DFT results

10H-lead diiodide in P3m1, 2D form, 1L nanosheet / HSE06@PBE / E_vac − E_CBM: 3.6 eV